Within r2SCAN+rVV10, AgZn2InTe4 in I-42m is found to have a lowest optical vibration of 40 cm⁻¹ and a highest vibration at Γ, with the longitudinal shift of 192 cm⁻¹.
Within r2SCAN+rVV10, NaTlCl2 in Fd-3m is found to have a lowest optical vibration of 32 cm⁻¹, a lowest polar vibration of 70 cm⁻¹ and a width of negative permittivity between 30 and 330 cm⁻¹ of 85 cm⁻¹.
Within r2SCAN+rVV10, potassium calcium bromide in Cmcm is found to have a lowest optical vibration of 43 cm⁻¹, a highest vibration at Γ, with the longitudinal shift of 254 cm⁻¹ and a total width of the hyperbolic ranges of 117 cm⁻¹.
Within r2SCAN+rVV10, titanium oxydifluoride in Cc is found to have a lowest optical vibration of 98 cm⁻¹, a highest vibration at Γ, with the longitudinal shift of 1019 cm⁻¹ and a total width of the hyperbolic ranges of 686 cm⁻¹.
Within r2SCAN+rVV10, K2NiTe in Cmcm is found to have a lowest optical vibration of -63 cm⁻¹ and a highest vibration at Γ, with the longitudinal shift of 252 cm⁻¹.
Within r2SCAN+rVV10, SrCaNF in R3m is found to have a lowest optical vibration of 141 cm⁻¹, a highest vibration at Γ, with the longitudinal shift of 526 cm⁻¹ and a total width of the hyperbolic ranges of 297 cm⁻¹.
AgTaOCl4 in C2/m was studied in r2SCAN+rVV10, where its lowest optical vibration equals -31 cm⁻¹ and its highest vibration at Γ, with the longitudinal shift equals 747 cm⁻¹.
Within r2SCAN+rVV10, the barium iridium niobium oxide Ba2IrNbO6 in Fm-3m is found to have a lowest optical vibration of 125 cm⁻¹ and a highest vibration at Γ, with the longitudinal shift of 784 cm⁻¹.
Within r2SCAN+rVV10, LiBiSe2 in R-3m is found to have a lowest optical vibration of 58 cm⁻¹ and a highest vibration at Γ, with the longitudinal shift of 300 cm⁻¹.
Within r2SCAN+rVV10, Ba(N3)Cl in P2_1/m is found to have a lowest optical vibration of 64 cm⁻¹, a highest vibration at Γ, with the longitudinal shift of 2210 cm⁻¹, a total width of the hyperbolic ranges of 171 cm⁻¹ and a lowest polar vibration of 120 cm⁻¹.
niobium dioxide chloride in Ama2 was studied in r2SCAN+rVV10, where its lowest optical vibration equals 70 cm⁻¹, its highest vibration at Γ, with the longitudinal shift equals 929 cm⁻¹, its total width of the hyperbolic ranges equals 497 cm⁻¹ and its lowest polar vibration equals 88 cm⁻¹.
the cesium yttrium zinc selenide CsYZnSe3 in Cmcm was studied in r2SCAN+rVV10, where its lowest optical vibration equals 39 cm⁻¹, its highest vibration at Γ, with the longitudinal shift equals 249 cm⁻¹, its total width of the hyperbolic ranges equals 114 cm⁻¹ and its lowest polar vibration equals 39 cm⁻¹.
Within r2SCAN+rVV10, ordered Cs0.5K1.5Se in Pn-3m is found to have a lowest optical vibration of 42 cm⁻¹, a highest vibration at Γ, with the longitudinal shift of 159 cm⁻¹ and a frequency of K in step with its own copies of 99 cm⁻¹.
beta′-molybdenum(VI) oxide in P2_1/c was studied in r2SCAN+rVV10, where its lowest optical vibration equals 75 cm⁻¹ and its highest vibration at Γ, with the longitudinal shift equals 1021 cm⁻¹.
the cesium zirconium tin telluride Cs2ZrSnTe4 in P2/c was studied in r2SCAN+rVV10, where its lowest optical vibration equals 34 cm⁻¹ and its highest vibration at Γ, with the longitudinal shift equals 186 cm⁻¹.
Within r2SCAN+rVV10, KNa4I4Cl in I4/m is found to have a lowest optical vibration of 52 cm⁻¹, a highest vibration at Γ, with the longitudinal shift of 193 cm⁻¹ and a frequency of Na in step with its own copies of 129 cm⁻¹.